DFT results

DFT-PBEsol run on wurtzite GaP, V_P× defect, cell size N_atoms = 36 (remark: doubtful) finished: total spin moment per cell = 0.332 Bohr magnetons, largest local spin magnetic moment μ_spin = 0.017 Bohr magnetons